First-principles data

With vdW-DF, we obtain for V3Ir2 (space group Fmmm, #69) a D(E) averaged from about 0.4 eV below to about 0.4 eV above EF of 0.937 states/eV per atom.
Calculations on RuCu3O6 (space group R-3, #148) with r²SCAN+rVV10 yield a D(E) averaged from about 0.4 eV below to about 0.4 eV above EF of 0.378 states/eV per atom, a spin polarization P close to the Fermi level of -23.11 % and a largest on-site spin moment of 1.328 μ_B.